r2SCAN run on Ta2SrO6 in No. 123, +2% biaxial strain in the (001) plane, other dimensions held (remark: doubtful) finished: hole effective mass mh* harmonically averaged over directions = 1.506 m0
SevenNet-l3i5 (machine-learned potential) run on CaPdBN in P4/nmm finished: lowest zone-center optical phonon frequency (negative if imaginary) = 83.73 cm-1
r2SCAN+D3(BJ) run on TeSe3O8 in Pm, +1% uniaxial strain along [010] finished: median energy of optical transitions = 7.056 eV, ΔE vs. the undeformed cell = 0.463 meV atom⁻¹, longitudinal stress in uniaxial tension (+) or compression (−) = 1.312 GPa
PBEsol run on Zr3Al4 in Immm finished: V/N = 19 Å^3/atom
optB88-vdW run on Al4P3Bi in I-42m finished: V/N = 24 Å^3/atom
HSE06 run on MgCu2TiSe4 in I-4, on the lattice of MgCu2TiS4 finished: mean nearest-neighbor separation = 2.325 Å, mean distance d_avg of the 4 nearest atoms from the Se site = 2.345 Å
PBEsol+DMFT run on Ti2PdNi3Al2 in P3m1, -2% uniaxial strain along [1-100] finished: theoretical bandgap energy = 0.0 eV
PBEsol+SOC run on CrN in I4/mmm, -3% uniaxial strain along [100] finished: DOS near EF (about ±0.4 eV) = 0.730 states/eV per atom, max. atomic spin moment ms = 2.066 Bohr magnetons, maximum absolute local orbital moment = 0.028 Bohr magnetons; vs lab value: unstrained CrN (phase not stated): ordered moment = 2.36 μB (for Cr, 4.2 K, low-temperature distorted phase, neutron diffraction)